First-principles data

Task: estimate the r2SCAN result for trigonal SrMg₂P₂ in P3̄m1, trigonal.
Answer: electron effective mass in the ab plane 0.30 mₑ and effective electron mass in the c direction 1.8 mₑ

Q: What does r2SCAN give for RuPtAg in P4/nmm?
A: The B0 is 204 GPa.

Q: What does r2SCAN give for tetragonal Pb₄ZrTi₃O₁₂ in I4mm, tetragonal?
A: The elastic stiffness constant C11 is 231 GPa, the elastic stiffness constant C12 is 94.2 GPa, the elastic stiffness constant C13 is 73.2 GPa, the elastic stiffness constant C33 is 55.2 GPa, the elastic stiffness constant C44 is 46.2 GPa and the elastic stiffness constant C66 is 94.1 GPa.

Task: estimate the r2SCAN result for SrMg2Bi2 in P-3m1.
Answer: r2SCAN band gap before spin-orbit correction 1.17 eV

Task: estimate the r2SCAN result for hexagonal MgIn₂P₂ in P6₃/mmc, hexagonal.
Answer: elastic stiffness constant C11 117 GPa, elastic stiffness constant C12 38.4 GPa, elastic stiffness constant C13 31.6 GPa, elastic stiffness constant C33 133 GPa and elastic stiffness constant C44 26.7 GPa

Task: estimate the r2SCAN result for rhombohedral Sr₇Ru₆O₂₁ in R3, rhombohedral.
Answer: plasma energy ħω_p 1.20 eV, root mean square (RMS) electron velocity on the Fermi surface 3.03 ×10⁵ m/s, ρλ 103 ×10⁻¹⁶ Ω m², plasma frequency along the direction where it is lowest 0.02 eV, plasma frequency along the direction where it is highest 1.47 eV and resistivity–mean free path product along the best axis 68.7 ×10⁻¹⁶ Ω m²

Q: What does r2SCAN give for rhombohedral V₂W₃Cr₂ in R3̄m, rhombohedral?
A: The enthalpy of formation is 0.03 eV per atom.

Q: What does r2SCAN give for rhombohedral Y₂Fe₅Co₁₂ in R3̄m, rhombohedral?
A: The number of electrons in occupied 4d states per Y atom is 2.3, the band center ε_4d − EF of occupied Y states is -2.62 eV, the number of electrons in occupied 3d states per Fe atom is 6.7, the band center ε_3d − EF of occupied Fe states is -2.95 eV, the number of electrons in occupied 3d states per Co atom is 7.8 and the band center ε_3d − EF of occupied Co states is -2.74 eV.

Task: estimate the r2SCAN result for hexagonal W₂Co₃Rh₃ in P6̄m2, hexagonal (remark: metallic, and in good metals electrons carry most of the heat).
Answer: ratio of bulk modulus to shear modulus 2.00, longitudinal sound velocity vL 5.70 km/s, S-wave velocity VS 3.12 km/s, average speed of sound 3.48 km/s, Debye temperature θD 441 K and minimum lattice contribution to the thermal conductivity 1.2 W/(m K)

Task: estimate the r2SCAN result for ScPdSn in P-62m.
Answer: Sc-3d N(EF) per eV per Sc atom 0.38, Pd-4d N(EF) per eV per Pd atom 0.12, Sn-5s N(EF) per eV per Sn atom 0.041 and Sn-5p N(EF) per eV per Sn atom 0.17

Task: estimate the r2SCAN result for tetragonal Ca₅CuAg₄ in P4/mmm, tetragonal.
Answer: lightness (L*) 85, a* (CIELAB colour) -3, colour coordinate b* 16 and CIE 1976 a,b chroma 16

Task: estimate the r2SCAN result for monoclinic Y₂CuAl₃ in Cm, monoclinic.
Answer: ρλ along the worst axis 23.9 ×10⁻¹⁶ Ω m² and degree of transport spin polarisation 25 %

Task: estimate the r2SCAN+U result for Zn2Cr3O8 in P63mc.
Answer: G 63.8 GPa, Young's modulus (Y) 170 GPa, Poisson's ratio 0.33, crystal density 5.10 g/cm3, inverse volume compressibility 163 GPa and universal anisotropic index 1.3

Q: What does r2SCAN give for tetragonal Zr₂ZnGa₉ in P4/mmm, tetragonal?
A: The V/N is 17.1 Å³/atom.

Task: estimate the r2SCAN+rVV10 result for monoclinic C₁₁H₇Cl₂NS in P2₁, monoclinic.
Answer: hole effective mass along the b axis 2.8 mₑ and hole effective mass at 6° from the a* axis 21 mₑ

Task: estimate the r2SCAN+rVV10 result for triclinic C₁₀H₈F₂O₂ in P1̄, triclinic.
Answer: elastic stiffness constant C44 11.8 GPa, elastic stiffness constant C55 8.7 GPa, elastic stiffness constant C66 7.8 GPa, elastic stiffness constant C14 -0.4 GPa, elastic stiffness constant C15 2.2 GPa and elastic stiffness constant C16 -1.3 GPa